Compound & Symmetry & Method & Shear modulus G [GPa] & Elastic modulus (E) [GPa] \\
\hline
Ta$_3$BC$_2$ & P-3m1 & r²SCAN & 218 & 531 \\
Mg3Hf5N8 & R-3m & r²SCAN & 167 & 402 \\
NbSm$_3$O$_7$ & P2$_1$/c & r²SCAN & 51 & 133 \\
V$_2$Li$_7$O$_6$F$_3$ & C2/m & r2SCAN+U & 72 & 175 \\
AlNaTe$_3$ & Pnma & r2SCAN+rVV10 & 12 & 31 \\
Al$_4$As$_2$S$_3$ & P1 & r2SCAN+rVV10 & 30 & 75 \\
Zn$_2$HgCu$_2$ & I4/mmm & r2SCAN+rVV10 & 33 & 90 \\
V$_4$IrCr$_3$Ca$_8$O$_{24}$ & P-1 & r2SCAN+U & 100 & 256 \\